Computed values

With GGA-PBEsol, we obtain for Rh2O3 (R-3c) a static relative permittivity of 20.9.

Calculations on ZrCuSiAs-type LaZnAsO with r²SCAN yield a lattice thermal conductivity κa at room temperature from r2SCAN BTE calculations of 7.63 W m-1 K-1, a κL along b at room temperature (r2SCAN, phonon BTE) of 7.63 W m-1 K-1, a c-axis κ_lat at room temperature from first-principles Boltzmann transport (r²SCAN) of 3.12 W m-1 K-1, a phonon mean-free-path at a normalised accumulated thermal conductivity of 0.5 at room temperature (Peierls–Boltzmann equation, r²SCAN) of 21.5 nm, an average lattice thermal conductivity κL at room temperature without isotope scattering (Boltzmann transport equation, r2SCAN) of 6.17 W m-1 K-1 and a four-phonon scattering rate of heat-carrying phonons normalized to their total rate at room temperature (Boltzmann equation, r2SCAN functional) of 7.5 %.

With r²SCAN, we obtain for the (111) surface of Ag2CrF8 (P-1) an ionization potential of 7.99 eV.

Calculations on Pm₆BiO₁₂ (promethium bismuth oxide) (R-3) with r²SCAN yield a formation energy per atom of -3.12 eV/atom.